Simulation summary

Er substituting for Mo in scheelite-type BaMoO4 in I41/a (1 in 4) was studied in PBEsol, where its net spin moment of the cell equals 6 μB and its largest spin moment on one atom equals 3.136 μB. Within PBEsol+U, a neutral potassium vacancy in elpasolite K$_{2}$NaCrF$_{6}$ (30-atom cell) is found to have a net spin moment of the cell of 8 μB and a largest spin moment on one atom of 2.739 μB. A neutral cesium vacancy in CsFe$_{2}$S$_{3}$ in C2/m (24-atom cell) was studied in r2SCAN (remark: doubtful), where its net spin moment of the cell equals 0.002 μB and its largest spin moment on one atom equals 2.655 μB. Within r2SCAN, Si substituting for N in Sr2H3NO6 in P-62m (16.7% Si) is found to have a net spin moment of the cell of 1 μB and a largest spin moment on one atom of 0.051 μB. Within optPBE-vdW, copper on the magnesium site in MgZn$_{3}$O$_{4}$ in Cmcm (1 in 4) is found to have a net spin moment of the cell of 1 μB and a largest spin moment on one atom of 0.577 μB. Within PBEsol, Y substituting for Ta in Ta2O5 in Cmmm (1 in 8) (remark: doubtful: the moment doesn't fit the electron count, so bands are partly filled on this k-mesh) is found to have a net spin moment of the cell of 0.945 μB and a largest spin moment on one atom of 0.181 μB. Within PBEsol, Pt substituting for Ir in IrN2 in P21/c (1 in 12) (remark: doubtful: the cell isn't fully relaxed) is found to have a net spin moment of the cell of 0.969 μB and a largest spin moment on one atom of 0.261 μB. Sulfur on the nitrogen site in antiferroelectric potassium cyanide (1 in 8) was studied in r2SCAN+D4, where its net spin moment of the cell equals 1 μB and its largest spin moment on one atom equals 0.358 μB. Sulfur on the nitrogen site (site 1 of 3) in Hf$_{3}$Cr$_{2}$C$_{2}$N$_{3}$ in R3m (1 in 12) was studied in HSE06 (remark: doubtful), where its net spin moment of the cell equals 20.12 μB. Iron on the indium site (site 1 of 3) in In$_{3}$BAs$_{2}$Sb$_{2}$ in P1 (1 in 12) was studied in r2SCAN+rVV10 (remark: doubtful: the moment doesn't fit the electron count, so bands are partly filled on this k-mesh), where its net spin moment of the cell equals 3.811 μB and its largest spin moment on one atom equals 3.275 μB. Within LDA, Fe substituting for Mn in a sheet of MnS2 (14.3% Fe) is found to have a net spin moment of the cell of 16 μB and a largest spin moment on one atom of 2.449 μB. Within r2SCAN, chlorine on the carbon site (site 3 of 8) in 24R-silicon carbide (3.12% Cl) (remark: doubtful) is found to have a net spin moment of the cell of 0.385 μB and a largest spin moment on one atom of 0.026 μB. Within r2SCAN+D3(BJ)-ATM, a neutral indium vacancy (site 3 of 4) in In$_{4}$Ga$_{3}$AlAs$_{8}$ in Pm (32-atom cell) is found to have a net spin moment of the cell of 0.926 μB and a largest spin moment on one atom of 0.304 μB. Within MS-PBEl, a neutral indium vacancy (site 3 of 7) in In$_{7}$GaPAs$_{7}$ in P1 (32-atom cell) (remark: doubtful: the moment doesn't fit the electron count, so bands are partly filled on this k-mesh) is found to have a net spin moment of the cell of 0.894 μB and a largest spin moment on one atom of 0.196 μB. Within HSE06, silver on the mercury site (site 2 of 3) in Hg$_{3}$Zn$_{2}$Se$_{5}$ in Cm (1 in 9) (remark: doubtful) is found to have a net spin moment of the cell of 0.000 μB and a largest spin moment on one atom of 0.000 μB. Vanadium on the zinc site in ilmenite zinc metastannate (12.5% V) was studied in r2SCAN+D3(BJ), where its net spin moment of the cell equals 2.926 μB and its largest spin moment on one atom equals 2.241 μB. Within HSE06, a neutral oxygen vacancy (next to 2 Fe and 2 Zr) in Fe$_{2}$ZrO$_{5}$ in Cmcm (48-atom cell) is found to have a net spin moment of the cell of 0.000 μB and a largest spin moment on one atom of 4.125 μB. Antimony on the tellurium site in Mg$_{3}$Se$_{2}$Te in Cc (1 in 8) was studied in PBEsol+SOC, where its net spin moment of the cell equals 0.926 μB, its largest spin moment on one atom equals 0.217 μB and its largest orbital moment on one atom, in size equals 0.023 μB. Platinum on the boron site in magnesium boron nitride in P6$_{3}$/mmc (1 in 6) was studied in PBEsol, where its net spin moment of the cell equals 1 μB and its largest spin moment on one atom equals 0.326 μB. Within LDA, a neutral barium vacancy (site 4 of 4) in Ba$_{7}$Sb$_{4}$O in C2/m (36-atom cell) is found to have a net spin moment of the cell of 1.904 μB and a largest spin moment on one atom of 0.266 μB. Within MS2, manganese on the silicon site in Ge$_{2}$Si in P31m (1 in 12) (remark: doubtful) is found to have a net spin moment of the cell of 3.041 μB. Within LDA, boron on the silicon site in magnesium orthosilicate in Cmc2$_{1}$ (1 in 6) is found to have a net spin moment of the cell of 0.999 μB and a largest spin moment on one atom of 0.460 μB. Within r2SCAN, a neutral hydrogen interstitial in Sn$_{2}$Ge$_{3}$Si$_{3}$ in Amm2 (32-atom cell) (remark: doubtful: the moment doesn't fit the electron count, so bands are partly filled on this k-mesh) is found to have a net spin moment of the cell of 0.778 μB and a largest spin moment on one atom of 0.063 μB. Niobium on the silver site in silver aluminium sulfide in P3m1 (1 in 9) was studied in PBEsol (remark: doubtful: the moment doesn't fit the electron count, so bands are partly filled on this k-mesh), where its net spin moment of the cell equals 3.482 μB and its largest spin moment on one atom equals 1.481 μB.